DFT results

Q: What does r2SCAN+rVV10 give for tetragonal KMnBi (P4/nmm) (at 300 K)?
A: The intragrain lattice thermal conductivity along a for a grain size of 100 nm is 2.1 W/(m K), the single-grain lattice thermal conductivity κl (b axis, 100 nm grain) is 2.1 W/(m K) and the phonon thermal conductivity in the c direction inside one 100 nm grain is 0.69 W/(m K).

Q: What does r2SCAN+U give for rhombohedral Mg2FeNbO6 (R3) (at 300 K)?
A: The intragrain lattice thermal conductivity along a for a grain size of 100 nm is 5.0 W/(m K), the single-grain lattice thermal conductivity κl (b axis, 100 nm grain) is 5.0 W/(m K) and the phonon thermal conductivity in the c direction inside one 100 nm grain is 4.7 W/(m K).

Q: What does r2SCAN meta-GGA give for monoclinic Y2IrO6 (P2_1/c) (at 300 K)?
A: The intragrain lattice thermal conductivity along a for a grain size of 100 nm is 2.8 W/(m K), the single-grain lattice thermal conductivity κl (b axis, 100 nm grain) is 3.1 W/(m K) and the phonon thermal conductivity in the c direction inside one 100 nm grain is 1.9 W/(m K).

Q: What does r2SCAN+U give for trigonal ZnCoTeO6 (P-31c) (at 600 K)?
A: The intragrain lattice thermal conductivity along a for a grain size of 100 nm is 3.0 W/(m K), the single-grain lattice thermal conductivity κl (b axis, 100 nm grain) is 3.0 W/(m K) and the phonon thermal conductivity in the c direction inside one 100 nm grain is 1.9 W/(m K).

Task: estimate the r2SCAN meta-GGA result for hexagonal Nd3BeCrS7 (P6_3) (at 300 K).
Answer: intragrain lattice thermal conductivity along a for a grain size of 100 nm 1.2 W/(m K), single-grain lattice thermal conductivity κl (b axis, 100 nm grain) 1.2 W/(m K) and phonon thermal conductivity in the c direction inside one 100 nm grain 2.6 W/(m K)

Task: estimate the r2SCAN+U result for Mg14NiCoO16 (Pmmm) (at 600 K).
Answer: intragrain lattice thermal conductivity along a for a grain size of 100 nm 9.3 W/(m K), single-grain lattice thermal conductivity κl (b axis, 100 nm grain) 9.3 W/(m K) and phonon thermal conductivity in the c direction inside one 100 nm grain 8.2 W/(m K)

Q: What does r2SCAN+rVV10 give for o'-phosphorus pentoxide (at 300 K)?
A: The intragrain lattice thermal conductivity along a for a grain size of 100 nm is 2.8 W/(m K), the single-grain lattice thermal conductivity κl (b axis, 100 nm grain) is 11 W/(m K) and the phonon thermal conductivity in the c direction inside one 100 nm grain is 4.2 W/(m K).

Task: estimate the r2SCAN+U result for rhombohedral FeScIn2O6 (R3) (at 600 K).
Answer: intragrain lattice thermal conductivity along a for a grain size of 100 nm 3.7 W/(m K), single-grain lattice thermal conductivity κl (b axis, 100 nm grain) 3.7 W/(m K) and phonon thermal conductivity in the c direction inside one 100 nm grain 3.6 W/(m K)

Q: What does r2SCAN+rVV10 give for BiSbSe3 (Pnma) (at 300 K)?
A: The intragrain lattice thermal conductivity along a for a grain size of 100 nm is 0.63 W/(m K), the single-grain lattice thermal conductivity κl (b axis, 100 nm grain) is 1.7 W/(m K) and the phonon thermal conductivity in the c direction inside one 100 nm grain is 0.32 W/(m K).

Task: estimate the r2SCAN meta-GGA result for Y3BiO7 (P-1) (at 300 K).
Answer: intragrain lattice thermal conductivity along a for a grain size of 100 nm 2.2 W/(m K), single-grain lattice thermal conductivity κl (b axis, 100 nm grain) 2.2 W/(m K) and phonon thermal conductivity in the c direction inside one 100 nm grain 2.5 W/(m K)

Task: estimate the r2SCAN+rVV10 result for monoclinic InTeBr (P2_1/c) (at 300 K).
Answer: intragrain lattice thermal conductivity along a for a grain size of 100 nm 0.38 W/(m K), single-grain lattice thermal conductivity κl (b axis, 100 nm grain) 0.69 W/(m K) and phonon thermal conductivity in the c direction inside one 100 nm grain 0.71 W/(m K)

Task: estimate the r2SCAN+U result for triclinic CaVP2O7 (P-1) (at 600 K).
Answer: intragrain lattice thermal conductivity along a for a grain size of 100 nm 1.6 W/(m K), single-grain lattice thermal conductivity κl (b axis, 100 nm grain) 2.0 W/(m K) and phonon thermal conductivity in the c direction inside one 100 nm grain 1.7 W/(m K)

Q: What does r2SCAN+U give for CaMnSiO4 (Pnma) (at 300 K)?
A: The intragrain lattice thermal conductivity along a for a grain size of 100 nm is 2.4 W/(m K), the single-grain lattice thermal conductivity κl (b axis, 100 nm grain) is 3.7 W/(m K) and the phonon thermal conductivity in the c direction inside one 100 nm grain is 3.9 W/(m K).

Task: estimate the r2SCAN meta-GGA result for orthorhombic CaSc2S4 (Pnma) (at 300 K).
Answer: intragrain lattice thermal conductivity along a for a grain size of 100 nm 1.6 W/(m K), single-grain lattice thermal conductivity κl (b axis, 100 nm grain) 4.4 W/(m K) and phonon thermal conductivity in the c direction inside one 100 nm grain 2.1 W/(m K)

Q: What does r2SCAN+U give for rhombohedral Sc2CrVO6 (R3) (at 300 K)?
A: The intragrain lattice thermal conductivity along a for a grain size of 100 nm is 9.5 W/(m K), the single-grain lattice thermal conductivity κl (b axis, 100 nm grain) is 9.5 W/(m K) and the phonon thermal conductivity in the c direction inside one 100 nm grain is 8.5 W/(m K).

Task: estimate the r2SCAN meta-GGA result for EuTaO4 (C2/c) (at 300 K).
Answer: intragrain lattice thermal conductivity along a for a grain size of 100 nm 4.7 W/(m K), single-grain lattice thermal conductivity κl (b axis, 100 nm grain) 3.1 W/(m K) and phonon thermal conductivity in the c direction inside one 100 nm grain 4.7 W/(m K)

Task: estimate the r2SCAN+rVV10 result for monoclinic La2Cl5 (P2_1/m) (at 600 K).
Answer: intragrain lattice thermal conductivity along a for a grain size of 100 nm 0.75 W/(m K), single-grain lattice thermal conductivity κl (b axis, 100 nm grain) 1.5 W/(m K) and phonon thermal conductivity in the c direction inside one 100 nm grain 0.94 W/(m K)

Task: estimate the r2SCAN meta-GGA result for tetragonal FeGa2Se4 (P-42m) (at 300 K).
Answer: intragrain lattice thermal conductivity along a for a grain size of 100 nm 6.2 W/(m K), single-grain lattice thermal conductivity κl (b axis, 100 nm grain) 6.2 W/(m K) and phonon thermal conductivity in the c direction inside one 100 nm grain 4.2 W/(m K)

Q: What does r2SCAN meta-GGA give for tetragonal ordered BeTe0.5S0.5 (I-42d) (at 300 K)?
A: The intragrain lattice thermal conductivity along a for a grain size of 100 nm is 9.8 W/(m K), the single-grain lattice thermal conductivity κl (b axis, 100 nm grain) is 9.8 W/(m K) and the phonon thermal conductivity in the c direction inside one 100 nm grain is 11 W/(m K).

Q: What does r2SCAN+rVV10 give for RbLiCe2S4 (Cmcm) (at 300 K)?
A: The intragrain lattice thermal conductivity along a for a grain size of 100 nm is 2.7 W/(m K), the single-grain lattice thermal conductivity κl (b axis, 100 nm grain) is 1.3 W/(m K) and the phonon thermal conductivity in the c direction inside one 100 nm grain is 1.4 W/(m K).

Task: estimate the r2SCAN meta-GGA result for monoclinic BaTh(PO4)2 (C2/c) (at 600 K).
Answer: intragrain lattice thermal conductivity along a for a grain size of 100 nm 0.69 W/(m K), single-grain lattice thermal conductivity κl (b axis, 100 nm grain) 1.1 W/(m K) and phonon thermal conductivity in the c direction inside one 100 nm grain 0.96 W/(m K)

Task: estimate the r2SCAN+rVV10 result for YAgTeSe (Cmm2) (at 300 K).
Answer: intragrain lattice thermal conductivity along a for a grain size of 100 nm 0.83 W/(m K), single-grain lattice thermal conductivity κl (b axis, 100 nm grain) 0.78 W/(m K) and phonon thermal conductivity in the c direction inside one 100 nm grain 0.66 W/(m K)

Task: estimate the r2SCAN meta-GGA result for orthorhombic SrGe2B2O8 (Pnma) (at 600 K).
Answer: intragrain lattice thermal conductivity along a for a grain size of 100 nm 1.7 W/(m K), single-grain lattice thermal conductivity κl (b axis, 100 nm grain) 2.0 W/(m K) and phonon thermal conductivity in the c direction inside one 100 nm grain 1.6 W/(m K)

Task: estimate the r2SCAN+rVV10 result for rhombohedral RhTe6Br3 (R-3c) (at 300 K).
Answer: intragrain lattice thermal conductivity along a for a grain size of 100 nm 0.38 W/(m K), single-grain lattice thermal conductivity κl (b axis, 100 nm grain) 0.38 W/(m K) and phonon thermal conductivity in the c direction inside one 100 nm grain 1.7 W/(m K)